DFT results

rev-vdW-DF2//r2SCAN+rVV10 run on clean Ru(0001), tricarbonyl(trimethylenemethane)ruthenium adsorbed on a full inhibitor layer of CF3C2H4SH (bound by CF3C2H4SH → C3H4SF3* + ½ H2; 5.7 per nm²), 1.57 nm² of surface per supercell (remark: not checked against measurements) finished: molecular adsorption energy (negative if bound) = -0.23 eV
ωB97M-V//r2SCAN+rVV10 run on NH2/NH-terminated amorphous Si3N4 (4.3 NH2/nm², 4.3 NH/nm²), bis(ethylcyclopentadienyl)ruthenium adsorbed on a full inhibitor layer of 1,2-ethanedithiol (bound by ethanedithiol + NH2* → C2H5S2* + NH3; 3.4 per nm²), less one molecule per cell,, 1.16 nm² of surface per supercell (remark: not checked against measurements; one patch of a glass that a learned potential made; the reference layer relaxed to a lower form; the slab has a lower form) finished: molecular adsorption energy (negative if bound) = -0.96 eV
transition-state theory on r2SCAN+rVV10 run on amorphous MoO3 surface bearing 4.1 OH groups per square nanometer, a model of the native oxide on Mo metal, reaction [C2H5O]* + Ru(tmm)(CO)3 → [C2H5O]Ru(tmm)(CO)2* + CO (Ru(tmm)(CO)3 = tricarbonyl(trimethylenemethane)ruthenium) at a full inhibitor layer of ethanol (bound by EtOH + OH* → C2H5O* + H2O; 3.4 per nm²), less one molecule per cell,, supercell area 1.46 nm², p_gas = 10 Pa (remark: not checked against measurements; from a constrained structure, not a true saddle; one patch of a glass that a learned potential made; with estimated vibrations) finished: log10 of the net rate per site in s⁻¹, ignoring competing reactions (150 °C) = -15.4, log10 of the net rate per site in s⁻¹, ignoring competing reactions (250 °C) = -12.5, log10 of the net rate per site in s⁻¹, ignoring competing reactions (350 °C) = -10.5
transition-state theory on optB88-vdW//r2SCAN+rVV10 run on methylated a-SiO2 (SiOCH model) with 2.8 Si-CH3 and 1.4 OH per nm², reaction O-H* + Si(OH)(OtBu)3 → O-Si(OH)(OtBu)2* + tBuOH (Si(OH)(OtBu)3 = tris(tert-butoxy)(hydroxy)silane) at a full inhibitor layer of (dimethylamino)trimethylsilane (bound by SiMe3(NMe2) + H* → SiC3H9* + C2H7N; 0.7 per nm²), supercell area 1.45 nm², p_gas = 10 Pa (remark: not checked against measurements; one patch of a glass that a learned potential made; the slab may have a lower form; with estimated vibrations) finished: log10 of the rate constant of the reaction from the adsorbed state in s⁻¹ (250 °C) = -7.5
optB88-vdW//r2SCAN+rVV10 run on a-HfO2 with an OH site density of 6.7 sites/nm², reaction [C8H17O3P]H* + HfCp(NMe2)3 → [C8H17O3P]Hf(C5H5)(NMe2)2* + HNMe2 (HfCp(NMe2)3 = (cyclopentadienyl)tris(dimethylamido)hafnium) at a full inhibitor layer of octylphosphonic acid (bound by OctPO3H2 + OH* → PC8H17O3* + H* + H2O; 5.0 per nm²), 1.19 nm² of surface per supercell (remark: not checked against measurements; from a constrained structure, not a true saddle; one patch of a glass that a learned potential made; the reference layer relaxed to a lower form) finished: transition-state energy (relative to the separated reactants) = 7.21 eV, activation barrier (from the adsorbed state) = 8.08 eV
transition-state theory on r2SCAN+rVV10 run on clean TiN(100), reaction [C5H8O2]H* + RuO4 → [C5H8O2]ORuO2(OH)* at a full inhibitor layer of pivalic acid (bound by tBuCOOH → C5H9O2* + ½ H2; 3.9 per nm²), supercell area 1.78 nm², p_gas = 10 Pa (remark: not checked against measurements; an unconfirmed saddle; each molecule is taken to wait as the bound ion; its electronic state is in doubt; the adsorbed precursor is ionized, so this holds only at about one per cell; the reference layer relaxed to a lower form; with estimated vibrations) finished: log10 of the net rate per site in s⁻¹, ignoring competing reactions (250 °C) = -5.2
transition-state theory on optB88-vdW//r2SCAN+rVV10 run on fully H-covered 4H-SiC(0001) with one adatom on each top Si site, reaction Si-H* + Ru(PhEt)(Et-chd) → Si-Ru(Et-chd)(PhEt·H)* (Ru(PhEt)(Et-chd) = (1-ethyl-1,4-cyclohexadiene)(ethylbenzene)ruthenium), supercell area 0.98 nm², p_gas = 10 Pa (remark: r2SCAN+rVV10 missed its lab check on sticking probabilities; a higher saddle may lie on the way; a lower path may exist; crowded by its periodic images; on the hexagonally stacked one of this polytype's two terraces; with estimated vibrations) finished: log10 of the rate constant of the reaction from the adsorbed state in s⁻¹ (250 °C) = -9.9
transition-state theory on HSE06-D3(BJ)//r2SCAN+rVV10 run on hydroxylated (0001) face of hexagonal La2O3 at an areal OH density of 10.0 nm⁻², bis(ethylcyclopentadienyl)ruthenium adsorbed on a full inhibitor layer of aniline (bound by aniline + OH* → C6H6N* + H2O; 3.3 per nm²), less one molecule per cell,, supercell area 1.20 nm², p_gas = 10 Pa (remark: not checked against measurements; the slab has a lower form; the surface has many forms, and lower ones may exist; with estimated vibrations) finished: log10 of the equilibrium fractional coverage by the intact molecule, ignoring reactions (250 °C) = -5.0
transition-state theory on rev-vdW-DF2//r2SCAN+rVV10 run on hydroxylated monoclinic ZrO2(-111), with 4.5 bridging OH per nm², carrying the product of Ru(chd)(CO)3 → Ru(chd)(CO)2* + CO, reaction Ru(chd)(CO)2* + H2 → Ru(chd)(CO)2(H2) (which leaves the surface), supercell area 1.33 nm², p_gas = 10 Pa (remark: not checked against measurements) finished: Arrhenius activation energy of the reaction from the adsorbed state (250 °C) = 0.73 eV, log10 of the rate constant of the reaction from the adsorbed state in s⁻¹ (250 °C) = 5.3, log10 of the reverse rate constant in s⁻¹ (250 °C) = 9.8, log10 of the reaction probability per collision (250 °C) = -7.7
transition-state theory on rev-vdW-DF2//r2SCAN+rVV10 run on clean Cu(111), reaction Ru(EtCp)(dmpd) → C14H19Ru* + H* (by C-H scission; Ru(EtCp)(dmpd) = (2,4-dimethylpentadienyl)(ethylcyclopentadienyl)ruthenium) at a full inhibitor layer of butanethiol (bound by BuSH → C4H9S* + ½ H2; 6.1 per nm²), less one molecule per cell,, supercell area 1.48 nm², p_gas = 10 Pa (remark: not checked against measurements; an unconfirmed saddle; with estimated vibrations) finished: Arrhenius activation energy of the reaction from the adsorbed state (250 °C) = 3.18 eV, log10 of the rate constant of the reaction from the adsorbed state in s⁻¹ (250 °C) = -16.5, log10 of the reaction probability per collision (250 °C) = -31.3
transition-state theory on HSE06-D3(BJ)//r2SCAN+rVV10 run on (0001) surface of wurtzite CoO bearing 5.7 bridging OH groups per square nanometre, representing cobalt native oxide, H2 adsorbed on a full inhibitor layer of bis(dimethylamino)dimethylsilane (bound by SiMe2(NMe2)2 + H* → SiC4H12N* + C2H7N; 2.8 per nm²), supercell area 1.40 nm², p_gas = 10 Pa (remark: r2SCAN+rVV10 missed its lab check on layers' densities and losses) finished: log10 of the equilibrium fractional coverage by the intact molecule, ignoring reactions (250 °C) = -6.6
transition-state theory on HSE06-D3(BJ)//r2SCAN+rVV10 run on H-passivated Si(100)-2×1 with each dimer atom bonded to one H, reaction MoO2(acac)2 → MoO2(acac)* + acac* (opening one of the surface's Si-Si bonds; MoO2(acac)2 = bis(acetylacetonato)dioxomolybdenum), supercell area 2.36 nm², p_gas = 10 Pa (remark: r2SCAN+rVV10 missed its lab check on sticking probabilities; a higher saddle may lie on the way; an unconfirmed saddle; with estimated vibrations) finished: log10 of the rate constant of the reaction from the adsorbed state in s⁻¹ (250 °C) = -4.8
r2SCAN+rVV10 run on Ru(0001) surface covered by disordered RuO2 with 3.8 OH/nm² (Ru native-oxide model), reaction C6H6N* + H2O → aniline + OH* at a full inhibitor layer of aniline (bound by aniline + OH* → C6H6N* + H2O; 3.8 per nm²), 1.57 nm² of surface per supercell (remark: this method missed its lab check on layers' densities and losses; a higher saddle may lie on the way; one patch of a glass that a learned potential made) finished: transition-state energy (relative to the separated reactants) = -0.11 eV
transition-state theory on ωB97M-V//r2SCAN+rVV10 run on product state of O-H* + Mo(cht)(CO)3 → O-Mo(CO)3(cht·H)* on amorphous TiO2 with 4.1 OH per nm², reaction Mo(CO)3(cht·H)* + H2 → MoH(CO)3* + cht·H2, supercell area 1.46 nm², p_gas = 10 Pa (remark: not checked against measurements; one patch of a glass that a learned potential made; with estimated vibrations) finished: log10 of the rate constant of the reaction from the adsorbed state in s⁻¹ (250 °C) = 0.9
rev-vdW-DF2//r2SCAN+rVV10 run on clean W(110), reaction Hf(NMe2)4 → Hf(NMe2)3* + NMe2* (Hf(NMe2)4 = tetrakis(dimethylamido)hafnium) at a full inhibitor layer of diethyl disulfide (bound by Et2S2 → 2 C2H5S*; 2.7 per nm²), less one molecule per cell,, 1.48 nm² of surface per supercell (remark: not checked against measurements; the inhibitors move aside, over an unknown barrier; the reference layer relaxed to a lower form) finished: reaction energy (from the separated reactants to the adsorbed products) = -0.25 eV
transition-state theory on optB88-vdW//r2SCAN+rVV10 run on clean Rh(111), reaction Ru(EtCp)2 → Ru(EtCp)* + EtCp* (Ru(EtCp)2 = bis(ethylcyclopentadienyl)ruthenium) at a full inhibitor layer of butanethiol (bound by BuSH → C4H9S* + ½ H2; 7.0 per nm²), supercell area 0.99 nm², p_gas = 10 Pa (remark: not checked against measurements; a surface atom is drawn up, over an unknown barrier; from a constrained structure, not a true saddle; its electronic state is in doubt; r2SCAN+rVV10's magnetism here may be an artefact; the final products' energy is unknown; the top may be a constrained point on the way into the layer; with estimated vibrations) finished: log10 of the net rate per site in s⁻¹, ignoring competing reactions (150 °C) = -48.9, log10 of the net rate per site in s⁻¹, ignoring competing reactions (250 °C) = -39.9, log10 of the net rate per site in s⁻¹, ignoring competing reactions (350 °C) = -33.7